Computed values

compound & symmetry & case & method & remark & result \\
\hline
CaMgGe & Pnma & (001) surface, 12.4 Å film & DFT (r2SCAN) & - & calculated band gap 0.24 eV \\
SnLaSe(1 0 0) slab & P4/nmm & 16.7 Å film & hybrid DFT (HSE06) & doubtful: it includes the strain energy of another functional's geometry & surface energy 0.85 J/m2 \\
InNi2Mg & P4/mmm & Cu replacing Mg, 1 in 8 & hybrid DFT (HSE06) & - & density of states within about 0.4 eV of the Fermi level 0.393 states/eV per atom \\
AlCsSe2(1 1 0) slab & Ama2 & 13.8 Å film & DFT (r2SCAN) & - & calculated smallest direct gap 2.857 eV \\